Simulation summary

When a P6_3/mmc Ti2AlC(0001)/F-43m SiC(111)B junction is calculated with r2SCAN+rVV10, the shortest distance across the interface is 2.29 Å and the interfacial dipole is -0.482 eV.
When a Cmcm Hf3AlN(001)/P4mm BaTiO3(110) junction is calculated with r2SCAN+rVV10, the shortest distance across the interface is 2.11 Å and the interfacial dipole is 0.107 eV.
We ran r2SCAN+rVV10 on a Pnma GeS(001)/P4_12_12 SiO2(001) junction and found that its shortest distance across the interface is 1.86 Å and its interfacial dipole is -2.05 eV.
We ran r2SCAN+rVV10 on a Pnma Pt3Ge2(001)/Pmn2_1 Cu3AsS4(010) junction and found that its shortest distance across the interface is 2.16 Å and its interfacial dipole is -0.244 eV.
We ran r2SCAN+rVV10 on a P6_3/mmc SrAgP(0001)/Fd-3m Si(111) junction, coincidence cell 2 and found that its shortest distance across the interface is 2.27 Å.
When an Im-3m Na(111)/Pn-3m Cu2O(111) junction is calculated with r2SCAN+rVV10, the shortest distance across the interface is 2.31 Å and the interfacial dipole is -1.51 eV.
When Fm-3m HoTe(100) on Pm-3m Na3OCl(100) is calculated with r2SCAN+rVV10, the shortest distance across the interface is 2.13 Å and the interfacial dipole is 1.74 eV.
When Cmc21 BaZnF4(110) on Cmc21 Si2N2O(100) is calculated with r2SCAN+rVV10, the shortest distance across the interface is 1.60 Å.
When a Fm-3m Pt(110)/R-3c AlF3(10-14) junction, coincidence cell 2 is calculated with r2SCAN+rVV10, the shortest distance across the interface is 2.17 Å and the interfacial dipole is -2.52 eV.
When Pm-3m YMg(110) on Pnma YAlO3(001) is calculated with r2SCAN+rVV10, the shortest distance across the interface is 2.14 Å and the interfacial dipole is 0.841 eV.
We ran r2SCAN+rVV10 on a Fd-3m TiW(111) [bcc (111)]/P6_3/mmc SrAgP(0001) junction and found that its shortest distance across the interface is 2.50 Å and its interfacial dipole is -1.18 eV.
When a Fm-3m Al(111)/I4_1/a CaWO4(101) junction is calculated with r2SCAN+rVV10, the shortest distance across the interface is 1.91 Å and the interfacial dipole is 1.73 eV.